DFT results

- free-standing graphene with a divacancy whose 4 rim atoms are replaced by N, in a periodic sheet of 70 atoms: r2SCAN+rVV10 net spin moment 0.00 μB, radius of the widest straight channel through the sheet (to the nuclei) 1.91 Å, out-of-plane buckling 0.31 Å, largest displacement of an atom as the defect relaxes 0.17 Å
- 1H-MoS2 monolayer, free-standing, with two side-by-side S vacancies in the upper S plane and one Fe atom: r2SCAN+rVV10 (remark: not checked against measurements; assumes that the spin changes freely) barrier to pass through the sheet from where it lands (from above) 3.13 eV, barrier to pass through the sheet from where it lands (from below) 1.67 eV
- gadolinium-doped AlN, rocksalt phase, doping level 16.7% of cation sites, zero stress, one Al40Gd8N48 special quasirandom structure (SQS): r²SCAN (remark: not checked against measurements) lattice constant a 4.286 Å
- the product complex of the gas-phase ligand exchange IrF6 + AlH3 → IrHF5 + AlH2F, quartet: PW6B95-D3(BJ)//ωB97X-D3(BJ) (remark: not checked against measurements; a structure keeps a stray imaginary mode; strong spin-orbit coupling is left out) enthalpy at 298 K relative to the separated reactants -486.7 kJ/mol
- amorphous In-Ga-Zn oxide (In:Ga:Zn = 1:3:2), Ga atom (bonded to 4 O; 2.37 Å from the defect) at an O vacancy holding one H (charge -1; as H on metal; the missing O was bonded to 1 In, 1 Ga and 2 Zn; nearest metals Zn at 1.4 Å, Ga at 1.6 Å, Zn at 2.3 Å, In at 2.4 Å and Ga at 3.4 Å): HSE06 on r2SCAN geometries (remark: such values missed their lab check; a learned potential made the glass; it may ionize in a larger cell; metals trap two of the electrons, and in HSE06 such forms are almost never as stable as charge +1) quadrupole coupling C_Q of ⁷¹Ga -26.3 MHz
- hydroxylated alpha-phase Al2O3 (0001) with 15.3 × 10¹⁴ bridging OH groups per cm², O atom (in a molecule with no bond to the surface; bonded to H and C; accepting 2 H bonds from O, donating an H bond to O) of intact adsorbed EtOH, coverage 0.73 × 10¹⁴ cm⁻²: PBEsol ΔSCF on r2SCAN+rVV10 geometries core-level O 1s binding energy (from the vacuum level of the adsorbate-free surface, calibrated to one measured line) 536.80 eV, core-level O 1s binding-energy shift (relative to the substrate's own line) 2.46 eV
- low-density amorphous InGaZnO4 (4.75 g/cm³), O atom (bonded to 1 In, 1 Ga and 1 Zn; 3.21 Å from the defect) at an O vacancy holding two H (charge 0; as two H on metals; the missing O was bonded to 2 In and 1 Zn; nearest metals In at 2.1 Å, In at 2.5 Å, Zn at 2.5 Å, Zn at 2.6 Å and Zn at 3.7 Å): r²SCAN (remark: such values missed their lab check; a learned potential made the glass) quadrupole coupling C_Q of ¹⁷O 5.64 MHz, field-gradient asymmetry η 0.23
- Ag at the Σ17 (410)[001] symmetric tilt grain boundary in fcc Cu, most stable site, one solute atom per 0.79 nm²: r²SCAN shortest Ag-Cu distance from the solute 2.65 Å, Bader charge of the Ag solute -0.02 e, Voronoi volume of the Ag solute 15.2 Å³
- β-Si3N4(0001) with 6.0 NH2 and 6.0 NH per nm², Si atom (in Cl4H2NSi2; bonded to N, Cl and Si, and to N of the surface) of the adsorbed product of the step N-Si(SiCl3)Cl2* + NH3 → N-Si(SiCl3)Cl(NH2)* + HCl (earlier: Si2Cl6 binds at N-H and loses Cl as HCl; SiCl3 = trichlorosilyl), coverage 0.67 per nm²: r2SCAN ΔSCF on r2SCAN+rVV10 geometries (remark: its lab check passed, but had no case like this; the product may have lower forms) core-level Si 2p3/2 binding energy (from the vacuum level of the adsorbate-free surface, calibrated to one measured line) 105.76 eV, core-level Si 2p3/2 binding-energy shift (relative to the substrate's own line) 1.09 eV, initial-state part of the Si 2p3/2 shift (relative to the substrate's own line) 0.96 eV, final-state (screening) part of the Si 2p3/2 shift (relative to the substrate's own line) 0.13 eV
- homogeneous gas-phase protolytic reaction between MoCl5 and HI producing MoCl4I and HCl: transition-state theory with Eckart tunneling on PW6B95-D3(BJ)//ωB97X-D3(BJ) (remark: the same calculation in ωB97M-V missed its lab check on rates) log10 of the rate constant in cm³ molecule⁻¹ s⁻¹ (100 °C, high-pressure limit) -16.3, log10 of the rate constant in cm³ molecule⁻¹ s⁻¹ (200 °C, high-pressure limit) -15.7, log10 of the rate constant in cm³ molecule⁻¹ s⁻¹ (300 °C, high-pressure limit) -15.3, log10 of the rate constant in cm³ molecule⁻¹ s⁻¹ (400 °C, high-pressure limit) -15.0
- Si(NH2)4 + H2SO4 → NH3 + Si(NH2)3(OS(O)2(OH)) in aqueous solution, 1 M in pure H2O, no dissociation, no explicit solvent waters: ωB97M-V/C-PCM//B3LYP-D4 (remark: checked against only a few measurements) Gibbs energy of reaction at 25 °C -120.3 kJ/mol
- Cd in P63/mmc, I2 stacking fault on (0001): PBEsol on r2SCAN geometries (remark: not checked against measurements) fault energy 71.8 mJ/m²
- InP in F-43m, #216, [100] tensile test at a constant confining pressure of 4 GPa, other stresses relaxed, stress and strain measured from the hydrostatically compressed state: HSE06 on r2SCAN geometries (remark: past the first instability in r2SCAN; on a coarse k-mesh that may miss the band edges) band gap (at r2SCAN's highest stress) 0.00 eV
- ordered Hf0.5Zr0.5O2 in Pc, #7, carbon dopant on an oxygen site (C_O), polar orthorhombic phase, Hf and Zr in alternate (001) planes, charge +1, spin 1/2, on the O site with 2 Hf and 2 Zr at a mean 2.19 Å, about C1 symmetry, nucleus: Hf with 6 O at 2.06 to 2.25 Å and 1 C at 2.36 Å, 2.36 Å from the atom with the most spin: DD-PBE0 on HSE06 geometries (remark: this charge is never the stable one; the isotropic part lacks core polarization) isotropic ¹⁷⁷Hf hyperfine coupling a 75.8 MHz, axial ¹⁷⁷Hf hyperfine coupling b (A∥ = a + 2b) 7.66 MHz
- gas-phase reaction Mg(NMe2)2 + NH3 → Mg(NH2)(NMe2) + HNMe2: ωB97M-V//PBE0-D3(BJ) (remark: not checked against measurements; the saddle lies below the separated products; the reactants first form a complex; the barrier from the reactants' complex may be much higher) activation enthalpy at 298 K (one step, from separated reactants) -57.0 kJ/mol, Gibbs energy of activation at 298 K and 1 bar (one step, from separated reactants) -13 kJ/mol, Gibbs energy of activation at 500 K and 1 bar (one step, from separated reactants) 17 kJ/mol, Gibbs energy of activation at 700 K and 1 bar (one step, from separated reactants) 46 kJ/mol
- clean W(110), reaction HCOOH → CHO2* + H* (by C-H scission), surface cell area 1.13 nm², p = 10 Pa: transition-state theory on optB88-vdW//r2SCAN+rVV10 (remark: r2SCAN+rVV10 missed its lab check on sticking probabilities) log10 of the net rate per site in s⁻¹, ignoring competing reactions (150 °C) 4.6, log10 of the net rate per site in s⁻¹, ignoring competing reactions (250 °C) 4.5, log10 of the net rate per site in s⁻¹, ignoring competing reactions (350 °C) 4.5, log10 of the net rate per site in s⁻¹, ignoring competing reactions (450 °C) 4.5
- monoclinic HfO2 in P21/c, #14, interstitial hydrogen atom (H_i), charge +1, C1 symmetry, local vibrational mode: the 2nd highest of 2, a bend or wag of H across its bond to O: RPBE at r2SCAN's lattice harmonic wavenumber 919 cm-1
- gas-phase dissociative ionization e⁻ + BH(OiPr) → B(OiPr) + H⁺ + 2 e⁻: CCSD(T)//ωB97X-D3(BJ) (remark: not checked against measurements) thermochemical threshold energy at 0 K 15.89 eV
- Si substituting for Mo at the tetragonal MoSi2(110)/N-terminated WC-type TaN(0001) coincidence interface, lowest-energy site, 1 antisite per 0.71 nm², 4:9 surface-cell coincidence, twist 0.1°, TaN strain 2.8% and 2.5%: r²SCAN (remark: an idealized interface, with no sites tried inside the TaN) shortest Si-N distance from the antisite atom 1.77 Å, shortest Si-Mo distance from the antisite atom 2.45 Å, Bader charge of the Si antisite atom 1.64 e, Voronoi volume of the Si antisite atom 12.8 Å³
- α-AlF3(01-12), 5c site, reaction AlH* + F* + H2(g) → AlH2* + HF(g) at a top Al atom (originally bonded to 5 F), 1.92 nm² slab cell: RPBE//r2SCAN+rVV10 (remark: not checked against measurements; a state may be metastable) reaction energy of the ligand's uptake 1.87 eV
- cubic AsB in F-43m, #216, missing boron atom (v_B), net magnetization 3 μB (q = 0), 2 μB (q = -1): DD-r2SCAN (remark: the spin is unsure) transition level above valence band (0/-1) 0.71 eV, transition level below conduction band (0/-1) 1.17 eV
- gaseous Ni(CO)3(OH2), name: aquatricarbonylnickel: ωB97M-V//ωB97X-D3(BJ) change in the cation's energy on relaxing from the neutral's geometry -0.80 eV, change in the anion's energy on relaxing from the neutral's geometry (the anion is in loosely held pieces) -0.95 eV
- Ge-Si bond breaking by F⁻(aq) in SiGe modeled as a Ge(SiH3)(OH)2-SiH3 cluster, 1 further explicit water, etchant at 1 mol/L, an alternative to the lowest path found, associative path: PBE0-D3(BJ)/SMD//B3LYP-D4 (remark: this method missed its lab check; with so few waters the separated reactants lie too high, so the etchant seems too reactive; ωB97M-V's barriers for Ge and SiGe are far above those from measured etch rates) Gibbs energy barrier at 25 °C (largest rise from the reactants or any minimum reached first) 98.4 kJ/mol
- transition state 3 for aqueous-phase rupture of the Si–N bond by HF2⁻ in a Si(NH2)2F-NHSiH3 cluster representing silicon nitride, 6 further explicit waters, etchant at 1 mol/L, associative path; at this point: H transfer: B3LYP-D4/C-PCM Si-N distance (bond to the leaving group) 1.813 Å, magnitude of the imaginary frequency 895 cm-1
- gas-phase ion-pair formation e⁻ + MgCp(NHMe) → Mg(NHMe)⁺ + Cp⁻ + e⁻: r2SCAN-D4//ωB97X-D3(BJ) (remark: not checked against measurements) thermochemical threshold energy at 0 K 8.82 eV
- reaction Ta(N(CH3)2)2(NH2)* → Ta(HN(CH3)2)(N(CH3)2)(NH)* on N-terminated ε-TaN(10-11): rev-vdW-DF2 (remark: this method missed its lab check) activation barrier from the adsorbed reactant 1.04 eV
- monoclinic ZrO2 in P21/c, Al on Zr's site, net spin 2 μB at charge +1 and 1 μB at charge 0: HSE (remark: the same atoms are lower as another defect; the host itself traps this carrier about as well) transition level above valence band (+1/0) 0.58 eV, transition level below conduction band (+1/0) 4.71 eV
- polar orthorhombic HfO2 (space group Pca2_1) with 12.5% of the cations replaced by Nb and 6.25% of the anions replaced by N, no applied stress, one quasirandom Hf28Nb4O60N4 supercell, single-domain homogeneous reversal, Pbcm-mediated, O crossing from one side of the cation planes to the other: r²SCAN (remark: the same calculation in r2SCAN+rVV10 missed its lab check; real films switch at far lower fields) intrinsic coercive field from the path's steepest slope (forward) 17.7 MV/cm, intrinsic coercive field from the path's steepest slope (backward) 16.8 MV/cm
- gas-phase reaction between MoO2F2 and H2 yielding the addition product Mo(OH)2F2: CCSD(T)//ωB97X-D3(BJ) (remark: not checked against measurements; its basis overbinds saddles with such heavy atoms, so the barrier is probably too low) activation enthalpy at 298 K (from separated reactants, singlet path) 200.5 kJ/mol
- wurtzite Al0.75Sc0.25N in which Mg replaces 4.17% of the cations and O replaces 4.17% of the anions, zero stress, one Al34Sc12Mg2N46O2 special quasirandom structure (SQS), single-domain: r2SCAN+rVV10 (remark: this method missed its lab check) piezoelectric constant d33 16.8 pm/V, piezoelectric constant d31 -6.3 pm/V, piezoelectric constant d15 -2.8 pm/V, piezoelectric constant d33,f of a clamped film (along c) 9.92 pm/V
- hydrogen interstitial (H_i) in the vicinity of the Al2O3–4H-SiC(0001) interface, 1.2 Å into the amorphous Al2O3 from interface 1, the Si face, (0001), of 4H-SiC against Al2O3, bonded to 1 O at charge +1, bonded to 2 Al at charge -1: r²SCAN (remark: one site in one model; shallow levels aren't counted; includes a wider rearrangement of the stack; its depth differs with its charge) stable charge with the Fermi level at the VBM of 4H-SiC 1 e, stable charge with the Fermi level at the CBM of 4H-SiC -1 e
- the reaction TiI2* → TiI* + I* on Si/Ti-terminated C54-TiSi2(131) (axes a < b < c): RPBE//rev-vdW-DF2 (remark: this method puts whole depositions too far uphill) reaction energy (each species adsorbed separately) 0.63 eV